Calculations on a surface O atom (bonded to 3 Ti; 2.0 Å below the surface's top heavy atom; one of 6 alike) of fluorinated anatase TiO2(101), with 5.2 terminal F and 5.2 bridging F per nm² with PBEsol ΔSCF on r2SCAN+rVV10 geometries (remark: its lab check passed, but had no case like this) yield an O 1s XPS binding energy on the vacuum scale with single-line experimental calibration of 537.43 eV and a binding energy offset of the oxygen 1s photoemission peak from the substrate's own peak of 0.17 eV.
Calculations on an O atom (bonded to H and C, and to Co of the surface) of intact adsorbed iPrOH on bare (0001)-oriented cobalt surface (adsorption density 1.19 nm⁻²) with r2SCAN ΔSCF on r2SCAN+rVV10 geometries (remark: not checked against measurements; the hole is probably overscreened in this small cell) yield a core-level O 1s binding-energy shift (relative to O bonded to H and C in gaseous iPrOH, after adding the adsorbate-free surface's work function) of -0.93 eV and a final-state (screening) part of the O 1s shift (relative to O bonded to H and C in gaseous iPrOH, after adding the adsorbate-free surface's work function) of -3.21 eV.
With a collision-limit estimate on CCSD(T)//PBE0-D3(BJ), we obtain for the gas-phase reaction Re(SiH3)(CO)5 → Re(CO)5 + SiH3 (remark: not checked against measurements) an upper limit of log10 k∞ (k∞ in s⁻¹) at 200 °C of -13.5, an upper limit of log10 k∞ (k∞ in s⁻¹) at 300 °C of -7.8 and an upper limit of log10 k∞ (k∞ in s⁻¹) at 400 °C of -3.9.
Calculations on Co at the Σ3(111)[1-10] coherent twin boundary in fcc Cu (substitutional at Cu site, 3.01 solute atoms/nm²) with LDA + Landauer transport (remark: the same calculation in r2SCAN missed its lab check on pure metals' clean boundaries; the solute hardly binds there; the solute's site lies off the boundary plane; the functionals differ widely on the added resistance; what a magnetic solute adds depends strongly on the functional; may not be converged) yield an excess specific resistance relative to the clean boundary of 0.236 fΩ m², an ASR (area-specific resistance) of 0.261 fΩ m², an average electron reflection coefficient of 22.5 % and an areal Landauer conductance of 0.8644 ×10¹⁵ S/m².
Calculations on an O atom (bonded to 2 In and 1 Zn; 2.87 Å from the defect) at interstitial H (charge -1; as H on metal; nearest metals In at 1.8 Å, In at 2.1 Å, Zn at 2.9 Å, In at 3.4 Å and In at 3.5 Å) in low-density non-crystalline InGaZnO4 (mass density 5.53 g/cm³) with HSE06 on r2SCAN geometries (remark: such values missed their lab check; a learned potential made the glass; usually not the lowest form at this charge) yield a C_Q(¹⁷O) of 5.58 MHz.
With RPBE, we obtain for substitutional Li in nickel in Fm-3m, No. 225 a local magnetic moment on the solute atom of 0.0 μB and a change in total magnetic moment due to the defect of -1.2 μB.
Calculations on an Cu atom dissolved interstitially in amorphous Nb2O5 (charge +1 e, most stable site in each amorphous cell, cell-averaged) with r2SCAN meta-GGA (remark: this method missed its lab check; a learned potential made the glass) yield a shortest Cu–X distance (X = any atom) of 1.85 Å.
Calculations on the etch step (*Si)GeCl3 + Cl(g) → *Si• + GeCl4(g) (Cl• breaking the last Ge-Si back bond, from the Ge side) on Si(111):H with one H per top Si (cell area 1.15 nm²) with r2SCAN+rVV10 (remark: the saddle covers only a later part of the step; without the halogen atom's spin-orbit coupling) yield a ZPVE correction to the saddle-point energy relative to isolated reactants of 0.00 eV.
With r2SCAN+rVV10, we obtain for the reaction SrH* + F* + SiH4(g) → SrH2* + SiH3F(g) at a top Sr atom (originally bonded to 7 F) on SrF2 (111) surface (cell area 1.29 nm²) (remark: not checked against measurements) an energy change on ligand uptake of 1.37 eV.
With HSE06 on r2SCAN+rVV10 geometries, we obtain for a vacuum-separated ZrO2 (101) slab containing 8 cation planes and constructed from the non-centrosymmetric orthorhombic structure (space group Pca2_1) (polar along c, each face carrying 1 NH in place of 1 O per 37 Å²) (remark: not checked against measurements; it may have no barrier to the lower form; sensitive to the arrangement of H; only metastable; the k-mesh can miss a band edge) an electron affinity (EA) based on the bulk conduction band edge, on the face with positive polarisation charge of 0.55 eV and an electron affinity from the bulk CBM at the negative polar surface of 2.98 eV.
Calculations on one Sb atom on a free-standing pristine PtSe2 monolayer with the octahedral 1T structure (at its adsorption site) with r2SCAN+rVV10 yield a QB(Sb) of 0.67 e, a Hirshfeld-partitioned spin magnetization on Sb of 0.43 μB, a net spin moment of 1 μB, a closest Sb–Se distance of 2.54 Å and a closest Sb–Pt distance of 2.61 Å.
Calculations on the gas-phase insertion pathway from TiCl4 + SiCl2 to Ti(SiCl3)Cl3 with r2SCAN-D4//ωB97X-D3(BJ) (remark: the same calculation in ωB97M-V missed its lab check on transition metals' reaction enthalpies) yield a ΔrH(298 K) of -78.7 kJ/mol.
With r2SCAN+rVV10, we obtain for (Y, Al) co-substituted perovskite SrTiO3 (3 Y on Sr sites and 3 Al on Ti sites per 8 formula units) (one SQS supercell relaxed to zero stress, P1 symmetry) (remark: not checked against measurements) a relative contribution of O orbitals to the VB edge of 0.94 and a Ti character of the CBM of 0.94.
Calculations on Al randomly substituted for Zr in ZrAl in Cmcm, No. 63 (c = 6.2/100 per lattice site, or 12% relative to Zr sites only) with DFT (PBEsol) yield a calculated density of 4.86 g/cc and a ΔV/V0 vs. the defect-free crystal with equal site count (uncertainty ≥ 0.5 percentage points) of -2.1 %.
Calculations on the reaction H2* → 2 H* on Ru(0001) precovered with 1.3 (Cp) per nm² (1.59 nm² cell) with harmonic transition-state theory on optB88-vdW//rev-vdW-DF2 (remark: the same calculation in rev-vdW-DF2 missed its lab check on clean surfaces' barriers) yield a log10(k_rev/s⁻¹) at 300 °C, per site at unit coverages of 7.4 and a log10 of the probability of reaction per impinging gas molecule at 300 °C, provided the layer does not block it of 0.0.
With LAK on r2SCAN geometries, we obtain for a Ga atom (neighbours O at 1.84, 1.85, 1.85 and 1.89 Å; nearest metal Ga at 3.14 Å; 2.69 Å from the defect) at interstitial H (charge 0; as H on metal; nearest metals Zn at 1.7 Å, Zn at 2.3 Å, In at 2.7 Å, Ga at 2.7 Å and Zn at 3.0 Å) in amorphous indium gallium zinc oxide with an atomic ratio of In:Ga:Zn = 1:1:2 (remark: a learned potential made the glass; this form is never the stable one in HSE06) a l = 0 component of the spin population in the atom's PAW augmentation sphere of -0.002 electrons, an on-site p spin magnetisation within the PAW radius of -0.003 electrons and a nd↑ − nd↓ in the atom's PAW sphere of -0.001 electrons.